monoclinic hafnia, N interstitial, charge +2, spin 1/2, about C1 symmetry, nucleus: O with 1 N at 1.35 Å and 3 Hf at 2.21 to 2.43 Å, 1.35 Å from the atom with the most spin | PBEsol on HSE06 geometries | isotropic ¹⁷O hyperfine coupling a -7.50 MHz | axial ¹⁷O hyperfine coupling b (A∥ = a + 2b) -26.3 MHz | quadrupole coupling eQVzz/h of ¹⁷O -10.6 MHz | net spin on the atom (in its Voronoi cell) 0.149 electrons
α-quartz silicon dioxide in P3<sub>2</sub>21, missing Si atom, charge -1, spin 1/2, about C1 symmetry, nucleus: O with 1 Si at 1.64 Å, with the most spin | DD-PBE0 on HSE06 geometries (remark: this charge is never the stable one) | isotropic ¹⁷O hyperfine coupling a -49.4 MHz | axial ¹⁷O hyperfine coupling b (A∥ = a + 2b) -137 MHz | quadrupole coupling eQVzz/h of ¹⁷O -15.6 MHz | net spin on the atom (in its Voronoi cell) 0.936 electrons